Relaxed structures from a DFT study of interstitial N at the ⟨100⟩ edge dislocation in Ta (Im-3m)

They can include metastable forms and reference structures, such as a clean host or a free molecule. Learned potentials proposed many of the starting structures, and made any amorphous part.

The defect in the dipole's cell (NTa408), relaxed in PBEsol with the first 198 atoms held:
409
Lattice="28.0768 0 0 0.112 27.8346 2.3206 0 0 9.2825" pbc="T T T"
Ta 1.74 1.215 2.318
Ta 5.327 1.472 2.318
Ta 8.729 1.502 2.318
Ta 3.347 3.497 2.319
Ta 7.019 3.828 2.317
Ta 26.097 5.458 2.318
Ta 1.37 5.593 2.318
Ta 4.778 5.749 2.321
Ta 9.258 5.774 2.313
Ta 17.836 7.697 2.318
Ta 21.106 7.659 2.319
Ta 24.381 7.711 2.319
Ta 14.589 7.81 2.318
Ta 27.636 7.831 2.318
Ta 2.739 8.019 2.319
Ta 11.427 8.005 2.315
Ta 5.71 8.284 2.317
Ta 8.484 8.375 2.315
Ta 19.503 10.005 2.319
Ta 22.727 10.01 2.32
Ta 16.317 10.117 2.317
Ta 25.921 10.127 2.32
Ta 0.963 10.323 2.319
Ta 13.211 10.316 2.317
Ta 4.005 10.595 2.318
Ta 10.188 10.617 2.316
Ta 7.082 10.804 2.316
Ta 21.123 12.34 2.32
Ta 17.958 12.429 2.319
Ta 24.292 12.435 2.32
Ta 14.852 12.637 2.318
Ta 27.404 12.641 2.318
Ta 2.404 12.882 2.318
Ta 11.787 12.89 2.317
Ta 5.515 13.109 2.318
Ta 8.672 13.114 2.316
Ta 0.821 15.194 2.319
Ta 3.933 15.4 2.317
Ta 10.266 15.406 2.318
Ta 7.101 15.495 2.317
Ta 2.303 17.708 2.317
Ta 5.497 17.825 2.317
Ta 8.721 17.83 2.318
Ta 3.844 20.124 2.318
Ta 7.118 20.176 2.318
Ta 5.461 22.47 2.318
Ta 3.756 24.713 2.319
Ta 7.131 24.783 2.318
Ta 5.442 27.041 2.318
Ta 3.553 1.359 4.638
Ta 7.043 1.525 4.638
Ta 1.551 3.376 4.639
Ta 5.207 3.688 4.639
Ta 8.789 3.801 4.638
Ta 27.765 5.52 4.638
Ta 11.097 5.629 4.637
Ta 3.053 5.663 4.64
Ta 6.778 5.936 4.645
Ta 16.206 7.748 4.639
Ta 22.744 7.674 4.64
Ta 26.014 7.767 4.639
Ta 1.161 7.909 4.639
Ta 12.992 7.902 4.637
Ta 4.266 8.111 4.638
Ta 9.918 8.076 4.635
Ta 7.119 8.6 4.637
Ta 17.903 10.046 4.639
Ta 21.115 9.994 4.641
Ta 24.33 10.056 4.641
Ta 14.75 10.207 4.638
Ta 27.495 10.216 4.64
Ta 2.487 10.444 4.639
Ta 11.692 10.442 4.636
Ta 5.509 10.768 4.638
Ta 8.679 10.779 4.637
Ta 19.537 12.363 4.64
Ta 22.71 12.371 4.641
Ta 16.396 12.52 4.639
Ta 25.858 12.526 4.64
Ta 0.867 12.76 4.639
Ta 13.315 12.758 4.638
Ta 3.943 13.016 4.638
Ta 10.246 13.026 4.637
Ta 7.096 13.143 4.637
Ta 27.358 15.074 4.639
Ta 2.367 15.309 4.639
Ta 11.829 15.316 4.639
Ta 5.514 15.464 4.637
Ta 8.687 15.472 4.638
Ta 0.729 17.618 4.639
Ta 3.894 17.779 4.637
Ta 7.109 17.841 4.638
Ta 2.21 20.068 4.639
Ta 5.48 20.161 4.638
Ta 3.793 22.427 4.64
Ta 7.124 22.491 4.639
Ta 5.441 24.76 4.639
Ta 3.726 26.98 4.638
Ta 7.143 27.07 4.639
Ta 1.74 1.215 6.959
Ta 5.327 1.472 6.959
Ta 8.729 1.501 6.959
Ta 3.347 3.497 6.96
Ta 7.019 3.828 6.959
Ta 26.097 5.458 6.959
Ta 1.37 5.593 6.959
Ta 4.778 5.749 6.962
Ta 9.258 5.774 6.954
Ta 17.836 7.697 6.96
Ta 21.106 7.659 6.961
Ta 24.381 7.711 6.96
Ta 14.589 7.81 6.959
Ta 27.636 7.831 6.959
Ta 2.739 8.019 6.96
Ta 11.427 8.005 6.956
Ta 5.71 8.284 6.958
Ta 8.484 8.375 6.956
Ta 19.503 10.005 6.96
Ta 22.727 10.01 6.962
Ta 16.317 10.117 6.959
Ta 25.921 10.127 6.961
Ta 0.963 10.323 6.96
Ta 13.211 10.316 6.958
Ta 4.005 10.595 6.959
Ta 10.188 10.617 6.957
Ta 7.082 10.804 6.958
Ta 21.123 12.34 6.962
Ta 17.958 12.429 6.96
Ta 24.292 12.435 6.961
Ta 14.852 12.637 6.959
Ta 27.404 12.641 6.96
Ta 2.404 12.882 6.959
Ta 11.787 12.89 6.958
Ta 5.515 13.109 6.959
Ta 8.672 13.114 6.957
Ta 0.821 15.194 6.96
Ta 3.933 15.4 6.958
Ta 10.266 15.406 6.959
Ta 7.101 15.495 6.958
Ta 2.303 17.708 6.959
Ta 5.497 17.825 6.958
Ta 8.721 17.83 6.959
Ta 3.844 20.124 6.959
Ta 7.118 20.176 6.959
Ta 5.461 22.47 6.96
Ta 3.756 24.713 6.96
Ta 7.131 24.783 6.959
Ta 5.442 27.041 6.959
Ta 3.553 1.359 9.279
Ta 7.043 1.525 9.279
Ta 1.551 3.376 9.28
Ta 5.206 3.688 9.28
Ta 8.789 3.801 9.279
Ta 27.765 5.52 9.279
Ta 11.097 5.629 9.277
Ta 3.053 5.663 9.281
Ta 6.778 5.936 9.285
Ta 16.206 7.748 9.28
Ta 22.744 7.674 9.281
Ta 26.014 7.767 9.28
Ta 1.161 7.909 9.28
Ta 12.992 7.902 9.277
Ta 4.266 8.111 9.279
Ta 9.918 8.076 9.276
Ta 7.119 8.6 9.277
Ta 17.903 10.046 9.279
Ta 21.115 9.994 9.281
Ta 24.33 10.056 9.282
Ta 14.75 10.207 9.279
Ta 27.495 10.216 9.28
Ta 2.487 10.444 9.28
Ta 11.692 10.442 9.277
Ta 5.509 10.768 9.279
Ta 8.679 10.779 9.277
Ta 19.537 12.363 9.281
Ta 22.71 12.371 9.282
Ta 16.395 12.52 9.279
Ta 25.858 12.526 9.28
Ta 0.867 12.76 9.28
Ta 13.315 12.758 9.279
Ta 3.943 13.016 9.279
Ta 10.246 13.026 9.278
Ta 7.096 13.143 9.278
Ta 27.358 15.074 9.28
Ta 2.367 15.309 9.279
Ta 11.829 15.316 9.28
Ta 5.514 15.464 9.278
Ta 8.687 15.472 9.279
Ta 0.729 17.618 9.28
Ta 3.894 17.779 9.278
Ta 7.109 17.841 9.278
Ta 2.21 20.068 9.28
Ta 5.48 20.161 9.279
Ta 3.793 22.427 9.28
Ta 7.125 22.491 9.279
Ta 5.441 24.76 9.28
Ta 3.726 26.98 9.279
Ta 7.143 27.07 9.279
Ta 19.383 0.756 2.336
Ta 22.78 0.795 2.318
Ta 15.949 0.92 2.313
Ta 26.249 0.962 2.319
Ta 12.292 1.257 2.315
Ta 21.087 3.042 2.317
Ta 17.722 3.094 2.317
Ta 24.466 3.123 2.317
Ta 14.315 3.253 2.316
Ta 27.884 3.278 2.317
Ta 10.693 3.544 2.317
Ta 16.109 5.437 2.317
Ta 19.436 5.351 2.32
Ta 22.761 5.365 2.318
Ta 12.766 5.573 2.317
Ta 19.551 14.724 2.321
Ta 22.706 14.726 2.319
Ta 16.44 14.948 2.319
Ta 25.82 14.949 2.319
Ta 13.374 15.196 2.318
Ta 21.135 17.038 2.32
Ta 18.041 17.225 2.32
Ta 24.216 17.231 2.319
Ta 15.021 17.519 2.319
Ta 27.265 17.504 2.319
Ta 11.908 17.713 2.319
Ta 19.728 19.491 2.321
Ta 22.512 19.545 2.32
Ta 16.813 19.835 2.321
Ta 25.499 19.8 2.318
Ta 0.596 19.997 2.319
Ta 13.629 20.015 2.319
Ta 10.381 20.133 2.318
Ta 18.963 22.108 2.321
Ta 23.488 22.068 2.317
Ta 26.871 22.233 2.318
Ta 15.451 22.256 2.32
Ta 2.132 22.377 2.319
Ta 12.104 22.389 2.318
Ta 8.782 22.48 2.318
Ta 21.226 23.987 2.319
Ta 17.503 24.306 2.32
Ta 24.912 24.343 2.318
Ta 0.348 24.562 2.318
Ta 13.886 24.585 2.319
Ta 10.499 24.733 2.319
Ta 19.502 26.295 2.319
Ta 22.908 26.36 2.319
Ta 15.9 26.605 2.319
Ta 26.503 26.629 2.318
Ta 1.987 26.883 2.317
Ta 12.254 26.928 2.318
Ta 8.835 27.061 2.318
Ta 17.671 0.842 4.64
Ta 21.091 0.777 4.64
Ta 24.505 0.864 4.64
Ta 14.137 1.087 4.639
Ta 28.019 1.083 4.639
Ta 10.465 1.429 4.638
Ta 19.402 3.056 4.639
Ta 22.779 3.074 4.639
Ta 16.028 3.167 4.639
Ta 26.165 3.192 4.639
Ta 12.555 3.363 4.638
Ta 21.101 5.345 4.64
Ta 17.768 5.388 4.64
Ta 24.428 5.407 4.639
Ta 14.441 5.501 4.639
Ta 19.47 7.664 4.639
Ta 21.126 14.691 4.641
Ta 17.979 14.811 4.641
Ta 24.279 14.814 4.639
Ta 14.911 15.076 4.639
Ta 19.545 17.063 4.641
Ta 22.711 17.063 4.636
Ta 16.536 17.394 4.642
Ta 25.736 17.382 4.637
Ta 13.475 17.625 4.636
Ta 10.32 17.786 4.639
Ta 21.102 19.247 4.638
Ta 23.965 19.708 4.635
Ta 15.229 19.93 4.635
Ta 27.076 19.917 4.637
Ta 12.008 20.078 4.634
Ta 8.75 20.166 4.638
Ta 21.527 21.91 4.594
Ta 17.105 22.218 4.631
Ta 25.198 22.154 4.629
Ta 0.47 22.315 4.639
Ta 13.764 22.326 4.633
Ta 10.444 22.444 4.637
Ta 23.093 24.156 4.621
Ta 15.596 24.496 4.622
Ta 26.679 24.46 4.641
Ta 2.064 24.647 4.639
Ta 12.188 24.672 4.639
Ta 8.82 24.774 4.638
Ta 21.204 26.309 4.636
Ta 17.727 26.408 4.637
Ta 24.692 26.492 4.634
Ta 0.215 26.758 4.638
Ta 14.031 26.799 4.63
Ta 10.538 27.01 4.638
Ta 18.309 19.774 4.665
Ta 19.432 24.044 4.732
Ta 19.384 0.757 6.943
Ta 22.78 0.795 6.962
Ta 15.95 0.92 6.966
Ta 26.249 0.961 6.961
Ta 12.292 1.257 6.962
Ta 21.087 3.042 6.962
Ta 17.722 3.093 6.961
Ta 24.466 3.123 6.961
Ta 14.314 3.253 6.962
Ta 27.884 3.278 6.96
Ta 10.692 3.544 6.96
Ta 16.109 5.436 6.962
Ta 19.436 5.351 6.959
Ta 22.762 5.365 6.962
Ta 12.766 5.573 6.959
Ta 19.55 14.722 6.962
Ta 22.708 14.721 6.96
Ta 16.438 14.946 6.961
Ta 25.82 14.949 6.96
Ta 13.374 15.197 6.96
Ta 21.144 17.028 6.961
Ta 18.04 17.223 6.961
Ta 24.22 17.226 6.96
Ta 15.011 17.518 6.961
Ta 27.263 17.506 6.96
Ta 11.907 17.714 6.961
Ta 19.769 19.457 6.963
Ta 22.527 19.532 6.961
Ta 16.777 19.816 6.963
Ta 25.502 19.799 6.959
Ta 0.596 19.999 6.96
Ta 13.621 20.023 6.961
Ta 10.384 20.132 6.96
Ta 23.544 22.015 6.957
Ta 18.825 22.054 6.963
Ta 15.406 22.233 6.961
Ta 26.867 22.239 6.96
Ta 2.129 22.376 6.96
Ta 12.1 22.397 6.96
Ta 8.786 22.479 6.959
Ta 21.45 23.94 6.96
N 19.379 24.13 6.96
Ta 17.266 24.348 6.962
Ta 24.872 24.333 6.959
Ta 0.35 24.562 6.959
Ta 13.896 24.589 6.96
Ta 10.502 24.734 6.96
Ta 19.49 26.266 6.961
Ta 22.933 26.384 6.959
Ta 26.494 26.622 6.96
Ta 15.829 26.661 6.961
Ta 1.985 26.884 6.958
Ta 12.263 26.929 6.959
Ta 8.839 27.061 6.959
Ta 19.433 24.044 9.19
Ta 17.698 0.813 9.281
Ta 21.069 0.75 9.281
Ta 24.5 0.858 9.282
Ta 14.151 1.069 9.28
Ta 28.022 1.084 9.281
Ta 10.462 1.431 9.279
Ta 19.403 3.056 9.281
Ta 22.779 3.071 9.28
Ta 16.029 3.161 9.28
Ta 26.162 3.191 9.28
Ta 12.56 3.358 9.28
Ta 21.098 5.338 9.281
Ta 17.772 5.381 9.281
Ta 24.43 5.408 9.28
Ta 14.439 5.501 9.28
Ta 19.47 7.663 9.281
Ta 21.126 14.691 9.282
Ta 17.979 14.81 9.282
Ta 24.28 14.814 9.281
Ta 14.911 15.076 9.281
Ta 19.545 17.062 9.282
Ta 22.712 17.063 9.284
Ta 16.537 17.394 9.281
Ta 25.736 17.383 9.282
Ta 13.476 17.624 9.284
Ta 10.32 17.786 9.281
Ta 21.101 19.246 9.285
Ta 23.966 19.708 9.285
Ta 18.31 19.775 9.259
Ta 15.229 19.93 9.288
Ta 27.076 19.917 9.283
Ta 12.008 20.078 9.285
Ta 8.75 20.166 9.28
Ta 21.53 21.909 9.316
Ta 17.105 22.219 9.292
Ta 25.198 22.154 9.289
Ta 0.47 22.315 9.281
Ta 13.765 22.326 9.287
Ta 10.444 22.444 9.281
Ta 23.094 24.156 9.298
Ta 15.594 24.497 9.301
Ta 26.679 24.46 9.277
Ta 2.064 24.647 9.28
Ta 12.188 24.672 9.28
Ta 8.82 24.774 9.28
Ta 21.205 26.309 9.285
Ta 17.727 26.408 9.285
Ta 24.691 26.493 9.286
Ta 0.215 26.758 9.279
Ta 14.03 26.8 9.29
Ta 10.538 27.01 9.28

The defect in the dipole's cell (NTa408), relaxed in PBEsol with the first 202 atoms held:
409
Lattice="28.0768 0 0 0.112 27.8346 2.3206 0 0 9.2825" pbc="T T T"
Ta 1.74 1.215 2.318
Ta 12.309 1.242 2.318
Ta 5.327 1.472 2.318
Ta 8.729 1.502 2.318
Ta 14.313 3.249 2.318
Ta 27.883 3.274 2.318
Ta 3.347 3.497 2.319
Ta 10.697 3.538 2.317
Ta 7.019 3.828 2.317
Ta 16.106 5.436 2.319
Ta 19.435 5.353 2.319
Ta 22.764 5.365 2.319
Ta 26.097 5.458 2.318
Ta 1.37 5.593 2.318
Ta 12.763 5.572 2.317
Ta 4.778 5.749 2.321
Ta 9.258 5.774 2.313
Ta 17.836 7.697 2.318
Ta 21.106 7.659 2.319
Ta 24.381 7.711 2.319
Ta 14.589 7.81 2.318
Ta 27.636 7.831 2.318
Ta 2.739 8.019 2.319
Ta 11.427 8.005 2.315
Ta 5.71 8.284 2.317
Ta 8.484 8.375 2.315
Ta 19.503 10.005 2.319
Ta 22.727 10.01 2.32
Ta 16.317 10.117 2.317
Ta 25.921 10.127 2.32
Ta 0.963 10.323 2.319
Ta 13.211 10.316 2.317
Ta 4.005 10.595 2.318
Ta 10.188 10.617 2.316
Ta 7.082 10.804 2.316
Ta 2.404 12.882 2.318
Ta 11.787 12.89 2.317
Ta 5.515 13.109 2.318
Ta 8.672 13.114 2.316
Ta 3.933 15.4 2.317
Ta 10.266 15.406 2.318
Ta 7.101 15.495 2.317
Ta 5.497 17.825 2.317
Ta 8.721 17.83 2.318
Ta 7.118 20.176 2.318
Ta 5.461 22.47 2.318
Ta 8.789 22.482 2.318
Ta 7.131 24.783 2.318
Ta 5.442 27.041 2.318
Ta 8.841 27.06 2.318
Ta 3.553 1.359 4.638
Ta 10.469 1.425 4.638
Ta 7.043 1.525 4.638
Ta 1.551 3.376 4.639
Ta 12.562 3.352 4.638
Ta 5.207 3.688 4.639
Ta 8.789 3.801 4.638
Ta 21.1 5.344 4.639
Ta 17.769 5.387 4.64
Ta 24.431 5.407 4.639
Ta 14.436 5.5 4.639
Ta 27.765 5.52 4.638
Ta 11.097 5.629 4.637
Ta 3.053 5.663 4.64
Ta 6.778 5.936 4.645
Ta 16.206 7.748 4.639
Ta 19.47 7.666 4.639
Ta 22.744 7.674 4.64
Ta 26.014 7.767 4.639
Ta 1.161 7.909 4.639
Ta 12.992 7.902 4.637
Ta 4.266 8.111 4.638
Ta 9.918 8.076 4.635
Ta 7.119 8.6 4.637
Ta 17.903 10.046 4.639
Ta 21.115 9.994 4.641
Ta 24.33 10.056 4.641
Ta 14.75 10.207 4.638
Ta 27.495 10.216 4.64
Ta 2.487 10.444 4.639
Ta 11.692 10.442 4.636
Ta 5.509 10.768 4.638
Ta 8.679 10.779 4.637
Ta 0.867 12.76 4.639
Ta 13.315 12.758 4.638
Ta 3.943 13.016 4.638
Ta 10.246 13.026 4.637
Ta 7.096 13.143 4.637
Ta 5.514 15.464 4.637
Ta 8.687 15.472 4.638
Ta 3.894 17.779 4.637
Ta 7.109 17.841 4.638
Ta 10.322 17.789 4.639
Ta 5.48 20.161 4.638
Ta 8.754 20.169 4.639
Ta 7.124 22.491 4.639
Ta 5.441 24.76 4.639
Ta 8.823 24.775 4.639
Ta 3.726 26.98 4.638
Ta 10.546 27.007 4.639
Ta 7.143 27.07 4.639
Ta 1.74 1.215 6.959
Ta 12.309 1.242 6.959
Ta 5.327 1.472 6.959
Ta 8.729 1.501 6.959
Ta 14.313 3.249 6.96
Ta 27.883 3.274 6.959
Ta 3.347 3.497 6.96
Ta 10.697 3.538 6.958
Ta 7.019 3.828 6.959
Ta 16.106 5.436 6.96
Ta 19.435 5.353 6.96
Ta 22.764 5.365 6.96
Ta 26.097 5.458 6.959
Ta 1.37 5.593 6.959
Ta 12.763 5.572 6.958
Ta 4.778 5.749 6.962
Ta 9.258 5.774 6.954
Ta 17.836 7.697 6.96
Ta 21.106 7.659 6.961
Ta 24.381 7.711 6.96
Ta 14.589 7.81 6.959
Ta 27.636 7.831 6.959
Ta 2.739 8.019 6.96
Ta 11.427 8.005 6.956
Ta 5.71 8.284 6.958
Ta 8.484 8.375 6.956
Ta 19.503 10.005 6.96
Ta 22.727 10.01 6.962
Ta 16.317 10.117 6.959
Ta 25.921 10.127 6.961
Ta 0.963 10.323 6.96
Ta 13.211 10.316 6.958
Ta 4.005 10.595 6.959
Ta 10.188 10.617 6.957
Ta 7.082 10.804 6.958
Ta 2.404 12.882 6.959
Ta 11.787 12.89 6.958
Ta 5.515 13.109 6.959
Ta 8.672 13.114 6.957
Ta 3.933 15.4 6.958
Ta 10.266 15.406 6.959
Ta 7.101 15.495 6.958
Ta 5.497 17.825 6.958
Ta 8.721 17.83 6.959
Ta 7.118 20.176 6.959
Ta 5.461 22.47 6.96
Ta 8.789 22.482 6.959
Ta 7.131 24.783 6.959
Ta 5.442 27.041 6.959
Ta 8.841 27.06 6.96
Ta 3.553 1.359 9.279
Ta 10.469 1.425 9.279
Ta 7.043 1.525 9.279
Ta 1.551 3.376 9.28
Ta 12.562 3.352 9.279
Ta 5.206 3.688 9.28
Ta 8.789 3.801 9.279
Ta 21.1 5.343 9.28
Ta 17.769 5.387 9.281
Ta 24.431 5.407 9.279
Ta 14.436 5.5 9.28
Ta 27.765 5.52 9.279
Ta 11.097 5.629 9.277
Ta 3.053 5.663 9.281
Ta 6.778 5.936 9.285
Ta 16.206 7.748 9.28
Ta 19.47 7.666 9.28
Ta 22.744 7.674 9.281
Ta 26.014 7.767 9.28
Ta 1.161 7.909 9.28
Ta 12.992 7.902 9.277
Ta 4.266 8.111 9.279
Ta 9.918 8.076 9.276
Ta 7.119 8.6 9.277
Ta 17.903 10.046 9.279
Ta 21.115 9.994 9.281
Ta 24.33 10.056 9.282
Ta 14.75 10.207 9.279
Ta 27.495 10.216 9.28
Ta 2.487 10.444 9.28
Ta 11.692 10.442 9.277
Ta 5.509 10.768 9.279
Ta 8.679 10.779 9.277
Ta 0.867 12.76 9.28
Ta 13.315 12.758 9.279
Ta 3.943 13.016 9.279
Ta 10.246 13.026 9.278
Ta 7.096 13.143 9.278
Ta 5.514 15.464 9.278
Ta 8.687 15.472 9.279
Ta 3.894 17.779 9.278
Ta 7.109 17.841 9.278
Ta 10.322 17.789 9.28
Ta 5.48 20.161 9.279
Ta 8.754 20.169 9.28
Ta 7.125 22.491 9.279
Ta 5.441 24.76 9.28
Ta 8.823 24.775 9.28
Ta 3.726 26.98 9.279
Ta 10.546 27.007 9.279
Ta 7.143 27.07 9.279
Ta 19.385 0.779 2.316
Ta 22.788 0.787 2.317
Ta 15.945 0.925 2.317
Ta 26.228 0.943 2.317
Ta 21.094 3.05 2.32
Ta 17.718 3.105 2.317
Ta 24.47 3.122 2.317
Ta 21.123 12.331 2.32
Ta 17.955 12.427 2.318
Ta 24.295 12.432 2.32
Ta 14.852 12.64 2.317
Ta 27.406 12.641 2.319
Ta 19.549 14.705 2.32
Ta 22.713 14.706 2.319
Ta 16.439 14.95 2.319
Ta 25.828 14.952 2.32
Ta 0.822 15.196 2.319
Ta 13.375 15.201 2.318
Ta 21.14 17.009 2.32
Ta 18.04 17.224 2.319
Ta 24.234 17.228 2.319
Ta 15.023 17.524 2.319
Ta 27.26 17.518 2.319
Ta 2.302 17.709 2.318
Ta 11.912 17.719 2.318
Ta 19.74 19.493 2.321
Ta 22.539 19.513 2.319
Ta 16.81 19.83 2.32
Ta 25.486 19.824 2.319
Ta 0.589 20.008 2.319
Ta 13.642 20.021 2.319
Ta 3.842 20.123 2.318
Ta 10.391 20.136 2.318
Ta 18.94 22.086 2.323
Ta 23.4 22.087 2.318
Ta 26.859 22.242 2.319
Ta 15.462 22.259 2.32
Ta 2.13 22.379 2.32
Ta 12.119 22.394 2.318
Ta 21.178 24 2.319
Ta 17.502 24.318 2.319
Ta 24.848 24.317 2.318
Ta 0.341 24.56 2.319
Ta 13.912 24.581 2.318
Ta 3.758 24.714 2.318
Ta 10.509 24.732 2.318
Ta 19.502 26.334 2.319
Ta 22.876 26.339 2.318
Ta 15.895 26.607 2.319
Ta 26.471 26.608 2.319
Ta 1.983 26.882 2.318
Ta 12.272 26.92 2.317
Ta 17.678 0.841 4.639
Ta 21.086 0.762 4.639
Ta 24.495 0.853 4.639
Ta 14.153 1.067 4.639
Ta 28.01 1.075 4.639
Ta 19.402 3.066 4.639
Ta 22.786 3.074 4.639
Ta 16.023 3.168 4.639
Ta 26.164 3.185 4.638
Ta 19.536 12.362 4.641
Ta 22.711 12.364 4.642
Ta 16.392 12.519 4.639
Ta 25.862 12.523 4.641
Ta 21.13 14.679 4.641
Ta 17.975 14.805 4.642
Ta 24.29 14.806 4.642
Ta 14.909 15.079 4.639
Ta 27.361 15.078 4.64
Ta 2.368 15.31 4.638
Ta 11.831 15.317 4.639
Ta 19.538 17.032 4.646
Ta 22.739 17.032 4.646
Ta 16.542 17.399 4.645
Ta 25.738 17.397 4.643
Ta 0.73 17.623 4.639
Ta 13.481 17.631 4.64
Ta 21.143 19.128 4.583
Ta 15.247 19.94 4.642
Ta 27.056 19.93 4.641
Ta 2.212 20.07 4.639
Ta 12.019 20.084 4.639
Ta 17.137 22.202 4.636
Ta 25.187 22.184 4.636
Ta 0.46 22.316 4.641
Ta 13.788 22.332 4.639
Ta 3.793 22.428 4.639
Ta 10.456 22.446 4.638
Ta 19.405 24.077 4.626
Ta 22.954 24.079 4.626
Ta 15.657 24.482 4.638
Ta 26.674 24.464 4.638
Ta 2.061 24.648 4.639
Ta 12.2 24.669 4.639
Ta 17.733 26.433 4.636
Ta 24.645 26.442 4.636
Ta 0.205 26.758 4.637
Ta 14.056 26.78 4.636
Ta 18.339 19.758 4.656
Ta 23.954 19.755 4.651
Ta 21.19 26.308 4.652
Ta 21.178 21.789 4.841
Ta 19.386 0.779 6.961
Ta 22.788 0.788 6.961
Ta 15.946 0.925 6.962
Ta 26.228 0.943 6.961
Ta 21.094 3.05 6.958
Ta 17.718 3.105 6.961
Ta 24.47 3.122 6.96
Ta 21.123 12.336 6.961
Ta 17.955 12.428 6.96
Ta 24.295 12.432 6.961
Ta 14.852 12.64 6.959
Ta 27.406 12.641 6.96
Ta 19.552 14.72 6.961
Ta 22.71 14.72 6.96
Ta 16.439 14.952 6.96
Ta 25.828 14.952 6.961
Ta 0.823 15.196 6.96
Ta 13.374 15.201 6.959
Ta 21.138 17.035 6.961
Ta 18.053 17.238 6.961
Ta 24.226 17.235 6.96
Ta 15.024 17.527 6.961
Ta 27.261 17.522 6.96
Ta 2.302 17.709 6.959
Ta 11.912 17.719 6.96
Ta 19.821 19.585 6.962
Ta 22.477 19.587 6.96
Ta 16.81 19.828 6.962
Ta 25.489 19.819 6.96
Ta 0.591 20.01 6.961
Ta 13.64 20.023 6.96
Ta 3.843 20.123 6.959
Ta 10.39 20.136 6.959
N 21.169 21.669 6.961
Ta 18.876 22.095 6.961
Ta 23.461 22.085 6.961
Ta 26.847 22.249 6.961
Ta 15.473 22.265 6.96
Ta 2.131 22.38 6.96
Ta 12.119 22.396 6.959
Ta 21.181 24.01 6.961
Ta 24.87 24.348 6.959
Ta 17.476 24.354 6.961
Ta 0.34 24.563 6.96
Ta 13.913 24.585 6.96
Ta 3.756 24.715 6.96
Ta 10.51 24.733 6.959
Ta 19.477 26.36 6.959
Ta 22.901 26.364 6.96
Ta 15.89 26.616 6.96
Ta 26.474 26.616 6.96
Ta 1.983 26.883 6.959
Ta 12.272 26.92 6.959
Ta 21.175 21.79 9.081
Ta 17.677 0.834 9.28
Ta 21.087 0.762 9.281
Ta 24.495 0.846 9.281
Ta 14.156 1.065 9.28
Ta 28.007 1.073 9.28
Ta 19.405 3.058 9.281
Ta 22.784 3.068 9.28
Ta 16.023 3.168 9.28
Ta 26.165 3.185 9.28
Ta 19.536 12.362 9.28
Ta 22.711 12.364 9.281
Ta 16.392 12.519 9.279
Ta 25.862 12.523 9.28
Ta 21.131 14.68 9.28
Ta 17.974 14.806 9.279
Ta 24.29 14.806 9.279
Ta 14.909 15.079 9.279
Ta 27.362 15.078 9.281
Ta 2.368 15.31 9.279
Ta 11.831 15.316 9.28
Ta 19.538 17.033 9.275
Ta 22.738 17.031 9.274
Ta 16.542 17.4 9.277
Ta 25.738 17.397 9.277
Ta 0.73 17.623 9.28
Ta 13.481 17.631 9.28
Ta 21.143 19.129 9.34
Ta 18.34 19.759 9.268
Ta 23.955 19.754 9.27
Ta 15.247 19.941 9.279
Ta 27.057 19.93 9.28
Ta 2.213 20.07 9.28
Ta 12.019 20.084 9.28
Ta 17.136 22.202 9.286
Ta 25.188 22.184 9.284
Ta 0.46 22.316 9.281
Ta 13.789 22.333 9.279
Ta 3.793 22.428 9.281
Ta 10.456 22.446 9.279
Ta 19.403 24.077 9.295
Ta 22.954 24.08 9.295
Ta 15.657 24.482 9.282
Ta 26.675 24.464 9.282
Ta 2.061 24.649 9.281
Ta 12.201 24.669 9.281
Ta 21.189 26.308 9.267
Ta 17.734 26.433 9.285
Ta 24.645 26.442 9.284
Ta 0.206 26.757 9.282
Ta 14.056 26.78 9.282
